{"compound": "MgZn2O3", "space_group": "Cmc21", "system": "ordered, space group Cmc21, 56% unlike pairs", "method": "MACE-MPA-0 (machine-learned potential)", "formation energy [eV per atom]": -2.0}
{"compound": "TiNbAl6", "space_group": "Cmmm", "method": "r²SCAN", "formation energy [eV per atom]": -0.5}
{"compound": "Al7P4As2Sb", "space_group": "Cm", "method": "r²SCAN", "remark": "doubtful: it includes the strain energy of another functional's geometry", "formation energy [eV per atom]": -0.6}
{"compound": "InGa4BN6", "space_group": "P3m1", "method": "r²SCAN", "remark": "doubtful: it includes the strain energy of another functional's geometry", "formation energy [eV per atom]": -0.4}
{"compound": "ordered Rb0.5Li0.5I0.5Br0.5", "space_group": "R3m", "method": "SevenNet-l3i5+D3(BJ) (machine-learned potential)", "formation energy [eV per atom]": -1.7}
{"compound": "Sn6Si5C", "space_group": "P3m1", "method": "LDA", "formation energy [eV per atom]": 0.5}
{"compound": "CuTaO3", "space_group": "R-3c", "method": "MACE-MPA-0 (machine-learned potential)", "formation energy [eV per atom]": -2.1}
{"compound": "beta-quartz GeO2", "space_group": "P6222", "expt.": "GeO2 (phase not stated): formation enthalpy = -138.7 kcal/mol (crystalline)", "method": "GGA-PBEsol", "formation energy [eV per atom]": -1.6}
{"compound": "Fe2Pt", "space_group": "R32", "method": "vdW-DF", "formation energy [eV per atom]": -0.1}
{"compound": "SnAsSe", "system": "sheet", "method": "revPBE", "remark": "doubtful: it includes the strain energy of another functional's geometry", "formation energy [eV per atom]": -0.2}
{"compound": "ordered Cd0.5Zn0.5SnO3", "space_group": "R3", "method": "GGA-PBEsol", "remark": "doubtful: it includes the strain energy of another functional's geometry", "formation energy [eV per atom]": -1.6}
{"compound": "Pb3Ge5", "space_group": "Cm", "method": "PET-OMAD-S (machine-learned potential)", "formation energy [eV per atom]": 0.3}
{"compound": "InAlO3", "space_group": "Pm-3m", "method": "LDA", "formation energy [eV per atom]": -2.2}
{"compound": "B27 TiSi", "expt.": "formation enthalpy = -39.2 kcal/mol (orthorhombic)", "method": "MACE-MPA-0 (machine-learned potential)", "formation energy [eV per atom]": -0.8}
{"compound": "In2NP", "space_group": "P-3m1", "method": "LDA", "remark": "doubtful: it includes the strain energy of another functional's geometry", "formation energy [eV per atom]": 0.3}
{"compound": "ordered In0.5Ga0.5As0.5P0.5", "space_group": "P1", "method": "PET-OMat-S (machine-learned potential)", "formation energy [eV per atom]": -0.3}
{"compound": "LiMnOS", "space_group": "P3m1", "method": "r²SCAN", "remark": "doubtful: it includes the strain energy of another functional's geometry", "formation energy [eV per atom]": -1.3}
{"compound": "Li2AgP", "space_group": "P63/mmc", "method": "MACE-MPA-0 (machine-learned potential)", "formation energy [eV per atom]": -0.5}
{"compound": "MoRu2Al", "space_group": "Fm-3m", "method": "r²SCAN", "formation energy [eV per atom]": -0.4}
{"compound": "MnRuPt4Al2", "space_group": "R-3m", "method": "r²SCAN", "remark": "doubtful: it includes the strain energy of another functional's geometry", "formation energy [eV per atom]": -0.6}
{"compound": "Mn3Pt2Si", "space_group": "I-42d", "method": "GGA-PBE", "formation energy [eV per atom]": -0.3}
{"compound": "TaNbTe5", "space_group": "Pm", "method": "PET-OMAD-S (machine-learned potential)", "formation energy [eV per atom]": 0.0}
{"compound": "SrDyMn4O7", "space_group": "C2", "method": "PBE+U", "formation energy [eV per atom]": -2.5}
{"compound": "Au5Ag6In3", "space_group": "P3m1", "method": "GGA-PBE", "remark": "doubtful: it includes the strain energy of another functional's geometry", "formation energy [eV per atom]": 0.0}